Calculated properties

Calculations on Cd$_4$Se$_3$Te in No. 156 (+2.4% (0001) biaxial strain) with PBE yield an out-of-plane strain normal to (0001) of -1.946 %.
With WC, we obtain for L12 NiAu$_3$ an average Fermi velocity of 4.478 10⁵ m/s.
Calculations on nickel diarsenide in No. 15 with PBEsol (remark: doubtful: it includes the strain energy of another functional's geometry) yield an enthalpy of formation of -0.16 eV/atom.
Calculations on ZrMoS$_4$ in No. 187 with rev-vdW-DF2 yield an enthalpy of formation of -1.19 eV/atom.
Calculations on V2Se5 in I4/mmm (at 6 GPa) with r2SCAN yield an electronic density of states near the Fermi level (within about 0.2 eV) of 0.611 states/eV per atom.
Calculations on V$_2$Se$_2$Te in No. 160 with vdW-DF2 (remark: doubtful: it includes the strain energy of another functional's geometry) yield an enthalpy of formation of -0.41 eV/atom.
With PBEsol, we obtain for ScYAl2O6 in I-42m a m$_e$* of 1.04 m₀.
With PBEsol, we obtain for Ge2HfTiO6 in Amm2 (remark: without LO-TO splitting) a highest-frequency Γ mode without LO–TO splitting of 758 cm^-1.